Calculations on KLiVCl6 (No. 5) with r2SCAN+U+rVV10 yield a n(K 3p) per atom summed over filled states of 6.0, a mean energy of the filled potassium 3p states measured from the valence band edge of -11.67 eV, a n(V 3d) per atom summed over filled states of 3.3, a mean energy of the filled vanadium 3d states measured from the valence band edge of -2.70 eV, a n(Cl 3p) per atom summed over filled states of 5.5 and a mean energy of the filled chlorine 3p states measured from the valence band edge of -1.93 eV.

With r2SCAN, we obtain for Nb6InSb (No. 200) a ⟨q_Bader⟩(Nb) of 0.32 e, a ⟨q_Bader⟩(In) of -0.78 e and a ⟨q_Bader⟩(Sb) of -1.15 e.

With r2SCAN+U, we obtain for Ni2HfSnO6 (No. 146) a mean atomic volume of 11.1 A^3/atom.

With r2SCAN+SOC, we obtain for Ca2AgSbS4 (No. 42) a spin-orbit-induced spin splitting in the valence band of 16 meV, an α (VB spin splitting) of 0.51 eV Å, a spin-splitting energy ΔE (CB) of 200 meV and a linear spin-splitting coefficient of the conduction band of 2.3 eV Å.